AuV (C2/m, #12) / r2SCAN / density of electronic states at ε_F: 0.60 per eV per atom
Al8Ga3 (C2/m, #12) / r2SCAN / density of electronic states at ε_F: 0.36 per eV per atom